Calculated properties

amorphous HfO$_{2}$ surface with an OH density of 6.7 nm⁻², (cyclopentadienyl)trimethoxohafnium adsorbed on a full inhibitor layer of (dimethylamino)trimethylsilane (bound by SiMe3(NMe2) + H* → SiC3H9* + C2H7N; 2.5 per nm²), less one molecule per cell,, 1.19 nm² surface unit cell by rev-vdW-DF2//r2SCAN+rVV10 (remark: not checked against measurements; one patch of a glass that a learned potential made) → molecular adsorption energy, E(surface + molecule) − E(surface) − E(molecule) -1.20 eV
clean Ru(0001) surface, HfCl4 adsorbed on a full inhibitor layer of butylsilane (bound by SiH3(nBu) → SiC4H10* + H2; 6.3 per nm²), less one molecule per cell,, 1.57 nm² surface unit cell by optB88-vdW//r2SCAN+rVV10 (remark: not checked against measurements; the reference layer relaxed to a lower form) → molecular adsorption energy, E(surface + molecule) − E(surface) − E(molecule) -0.53 eV
amorphous SiO$_{2}$ surface with an OH density of 4.1 nm⁻², MoO2Cl2 adsorbed on a full inhibitor layer of (dimethylamino)dimethyl(3,3,3-trifluoropropyl)silane (bound by SiMe2(C2H4CF3)(NMe2) + H* → SiC5H10F3* + C2H7N; 2.1 per nm²), less one molecule per cell,, 1.45 nm² surface unit cell by optB88-vdW//r2SCAN+rVV10 (remark: not checked against measurements; one patch of a glass that a learned potential made; the slab has a lower form) → molecular adsorption energy, E(surface + molecule) − E(surface) − E(molecule) -0.86 eV
clean (100)-oriented TiN surface, (1,3-cyclohexadiene)(p-cymene)ruthenium adsorbed, 1.16 nm² surface unit cell by RPBE//r2SCAN+rVV10 (remark: not checked against measurements; crowded by its periodic images; the adsorbed molecule has a nearly broken bond) → molecular adsorption energy, E(surface + molecule) − E(surface) − E(molecule) 1.50 eV
clean W(110) surface, tetrakis(dimethylamido)hafnium adsorbed on a full inhibitor layer of butylsilane (bound by SiH3(nBu) → SiC4H11* + ½ H2; 4.7 per nm²), less one molecule per cell,, 1.48 nm² surface unit cell by r2SCAN+rVV10 (remark: not checked against measurements; the reference layer relaxed to a lower form) → molecular adsorption energy, E(surface + molecule) − E(surface) − E(molecule) -0.84 eV
clean Cu(111) surface, bis(ethylcyclopentadienyl)ruthenium adsorbed on a full inhibitor layer of 1,2,4-triazole (bound by triazole → C2H2N3* + ½ H2; 5.4 per nm²), 1.48 nm² surface unit cell by r2SCAN+rVV10 (remark: not checked against measurements) → molecular adsorption energy, E(surface + molecule) − E(surface) − E(molecule) -0.76 eV